Computed values

Within DFT (LDA), a neutral Mg-on-Se antisite (next to 1 Mg and 3 Sc) in rhombohedral Sc4YMgSe8 (R3m) (28-site supercell, all Δμ = 0 relative to the elemental phases) (remark: doubtful: it includes the strain energy of another functional's geometry) is found to have a defect formation energy of 4.3 eV.